When a (11-20)-oriented CsS₂Sc surface (P6₃/mmc, hexagonal) (5.7 Å film) is calculated with DFT (r2SCAN), the electron affinity χ is 2.2 eV.
When a (110)-oriented film of Al₂Co₃Mg (about 8 Å thick, with Tl for the outermost Al) is calculated with DFT-PBEsol, the N(E) within ~0.2 eV of E_F is 1.230 states/eV per atom, the spin polarization near the Fermi level is -50.56 % and the largest on-site spin moment is 1.182 μ_B.